Calculated properties

amorphous InGaZnO4 of low density (5.53 g/cm³), O atom (bonded to 2 In, 1 Ga and 1 Zn at 1.92 to 2.29 Å), defect-free, quenched sample 2
functional: r²SCAN with semicore states
remark: such values missed their lab check; a learned potential made the glass
quadrupole coupling C_Q of ¹⁷O: -1.99 MHz

amorphous indium gallium zinc oxide with an atomic ratio of In:Ga:Zn = 4:2:3, O atom (bonded to 1 In, 2 Ga and 1 Zn at 1.89 to 2.61 Å), non-defective cell, melt-quench realization 2
functional: HSE06 on r²SCAN geometries
remark: such values missed their lab check; a learned potential made the glass
quadrupole coupling C_Q of ¹⁷O: -3.51 MHz

amorphous indium gallium zinc oxide with an atomic ratio of In:Ga:Zn = 4:1:1, O atom (bonded to 4 In; 2.34 Å from the defect) at interstitial H (charge +1; as a hydroxyl; nearest metals In at 2.7 Å, In at 2.7 Å, In at 2.8 Å, In at 3.0 Å and In at 3.1 Å)
functional: HSE06 on r²SCAN geometries
remark: such values missed their lab check; a learned potential made the glass; the structure isn't a minimum in HSE06; includes a lasting rearrangement of the glass
quadrupole coupling C_Q of ¹⁷O: 3.26 MHz